First-principles data

## Li2C12ICl in No. 143
r²SCAN results
enthalpy of formation: -0.41 eV atom⁻¹

## ZrNH in F-43m
r2SCAN+rVV10 results
enthalpy of formation: -1.34 eV atom⁻¹

## cubic silicon diphosphide
PBE results
enthalpy of formation: -0.14 eV atom⁻¹

## Li5(HF2)F4 in C2
HSE06 results
enthalpy of formation: -2.78 eV atom⁻¹